Computed values

crystal; symmetry; case; theory; formation enthalpy [eV/atom]; experiment
LiCaBiMoO₆; Pna2₁; -; HSEsol; -2.14; -
Ni₆IrCu; P6̄m2; -; DFT (r2SCAN); 0.03; -
cubic perovskite potassium zinc fluoride; -; -; DFT (PBEsol); -2.56; -
NaTaSe2; P63/mmc; -; DFT (r2SCAN); -1.08; -
LaThB₄C₂; Pbam; -; DFT (r2SCAN); -0.48; -
SrBi₂B₄O₁₀; P1̄; -; DFT (r2SCAN); -2.38; -
OsSi₂P₄; Pc; -; SCAN; -0.39; -
Sr₄Ta₂O₉; P3̄c1; -; DFT (r2SCAN); -3.23; -
ordered In₀.₅Ga₀.₅As; Pca2₁; -; r²SCAN+rVV10; -0.39; -
ordered Sr₀.₅Ca₀.₅ZrO₃; R3̄; -; DFT (r2SCAN); -3.55; -
SrThRh₂; Pmmn; -; DFT (r2SCAN); -0.67; -
silver tungsten sulfide (Ag₂WS₄); I4̄2m; -; DFT (r2SCAN); -0.38; -
tetradymite (Bi₂Te₂S); R3̄m; -; r²SCAN+rVV10; -0.34; -
Sc₅PbB₈Bi; P3m1; -; r²SCAN+rVV10; -0.75; -
TeS; P3₂21; -; HSE06+D3; 0.06; -
Hg₂Nb₂O₇ pyrochlore; -; -; r²SCAN+rVV10; -2.05; -
Hg₃Ga₂S₆; P2₁; nonmagnetic calculation; DFT (r2SCAN); -0.49; -
Gd₇ZrTa₈O₃₂; C2; -; DFT (r2SCAN); -3.46; -
BaCo₂Si₂; P2₁/c; -; DFT (r2SCAN); -0.38; -
hafnium monosilicide (HfSi); Cmcm; -; DFT (PBEsol); -0.90; HfSi (Pnma): formation enthalpy = -142 kJ/mol (298 K)
Ir₃Pt₁₉Cu₂Si₁₂; P4̄2m; -; DFT (r2SCAN); -0.71; -
CaMgW₂O₈; C2/m; -; hybrid DFT (HSE06); -2.52; -
Ag2GeS3; Cmc21; -; r²SCAN+rVV10; -0.28; formation enthalpy = -198 kJ/mol (298 K, EMF)
BaAg₂TiS₄; I222; -; DFT (r2SCAN); -1.27; -